Simulation summary

A (11-20) slab of Hf5CuPb3 (P63/mcm) was studied in r2SCAN, where its work function equals 4.21 eV.
LiSn2Se3 (Immm) was studied in r2SCAN+rVV10, where its bulk modulus equals 52 GPa.
Within r2SCAN, a (103) slab of YRhGe2 (Immm) is found to have a work function of 4.02 eV.
Within the study of adsorption in HSE06+D4 (starting from r2SCAN+rVV10's structures), the (112) surface of CdZnTe2 (P-4m2) is found to have an adsorption energy of CO by HSE06+D4 of -0.33 eV.
Within r2SCAN, the (110) surface of Nd2Co3Al9 (Cmcm) (no spin) is found to have a work function of 4.23 eV.
Mg2CoTa2O8 (C2/c) was studied in r2SCAN+U, where its bulk modulus equals 156 GPa.
A (0001) slab of CaLaNi2Si2 (P-3m1) was studied in r2SCAN (remark: on the NiSi side of (0001), nearest to Ni and Si), where its barrier to splitting gaseous NH3 in r2SCAN equals 0.04 eV, its barrier to splitting adsorbed NH3 in r2SCAN equals 0.83 eV, its transition-state energy for splitting NH3 in r2SCAN equals 0.042 eV and its energy of NH3's fragments side by side in r2SCAN equals -1.21 eV.
Mg3BiSb (P3m1) was studied in r2SCAN+rVV10, where its density equals 5.02 g/cm³, its energy above competing phases equals 6 meV/atom and its cohesive energy equals 2.55 eV/atom.
Within the study of a defect in DD-RSH-CAM (with r2SCAN's lattice and size correction), the Mg interstitial in ZnGa2SiAs4 (I-42m) is found to have a defect's donor level by DD-RSH-CAM, below the conduction-band bottom of 0.18 eV and a defect's deepest level by DD-RSH-CAM, from the nearer band edge of 0.36 eV.
melilite-type Ba2MnGe2O7 was studied in r2SCAN, where its density equals 4.87 g/cm³, its energy above competing phases equals -15 meV/atom and its cohesive energy equals 5.33 eV/atom.
Within r2SCAN, the (331) surface of Ca2Pd2Sb (Fdd2) is found to have a surface energy of 0.84 J/m2.
A (20-1) slab of Y3RuGe3 (C2/m) was studied in the study of adsorption in HSE06+D4 (starting from r2SCAN's structures), where its adsorption energy of O by HSE06+D4 equals -1.42 eV.